Computed values

1. triclinic C32H26Mn2N4O10 (No. 2): r²SCAN+rVV10 C11 23.9 GPa, C12 18.1 GPa, C13 15.0 GPa, C22 28.0 GPa, C23 21.7 GPa, C33 32.1 GPa
2. Ti4C3As (P63/mmc): r²SCAN reflectivity at 450 nm 47 %, reflectivity at 550 nm 47 %, reflectivity at 633 nm 49 %, reflectivity at 650 nm 50 %